First-principles data

Compound  Space group  System  Method  Remark  Surface energy σ [J/m²]
orthorhombic PtGe  -  (001) face, film 15.2 angstroms in thickness  DFT (r2SCAN)  -  1.23
MnFeNi2  Pmmm  (110) surface, 8.3 Å film  MACE-MPA-0 (machine-learned potential)  -  2.02
ScVAl2  Pmmm, #47  (110) face, film 6.9 angstroms in thickness  MACE-MPA-0 (machine-learned potential)  -  1.20
InGaAsSb  R3m, #160  (11-20) face, film 8.8 angstroms in thickness  DFT-PBE  -  0.43
SnGeSeTe  R3m, #160  (11-20) face, film 4.2 angstroms in thickness  DFT-PBEsol  -  0.27
PdNiSi2  Pmn21, #31  (100) face, film 10.2 angstroms in thickness  DFT-PBE  doubtful: it includes the strain energy of another functional's geometry  1.55
BiSb  R3m, #160  (11-20) face, film 6.6 angstroms in thickness  PBE+D3(BJ)  doubtful: it includes the strain energy of another functional's geometry  0.68
Zn2STe  R3m, #160  (11-20) face, film 6.1 angstroms in thickness  SevenNet-l3i5 (machine-learned potential)  -  0.23
tetragonal LaOCl  -  (100) face, film 6.2 angstroms in thickness  SevenNet-l3i5+D3(BJ) (machine-learned potential)  -  0.90
TiReSi  P-62m, #189  (10-10) face, film 7.8 angstroms in thickness  DFT (r2SCAN)  doubtful: it includes the strain energy of another functional's geometry  2.94
MnFe2Co2  Imm2, #44  (010) face, film 6.9 angstroms in thickness  MEAM (force field)  -  2.16
MgCd4Se2Te3  I-4m2, #119  (100) face, film 9.0 angstroms in thickness  DFT (r2SCAN)  doubtful: it includes the strain energy of another functional's geometry  0.32
cubic BSb  -  (110) face, film 7.4 angstroms in thickness  vdW-DF-cx  doubtful: it includes the strain energy of another functional's geometry  1.44
YScAlN3  P3m1, #156  (11-20) face, film 6.3 angstroms in thickness  DFT-PBEsol  doubtful: it includes the strain energy of another functional's geometry  2.13
NbPt2  Immm, #71  (001) face, film 8.5 angstroms in thickness  DFT-PBE  -  2.24
TaVO5  P21/m, #11  (010) face, film 3.7 angstroms in thickness  PBE+U  doubtful: it includes the strain energy of another functional's geometry  0.52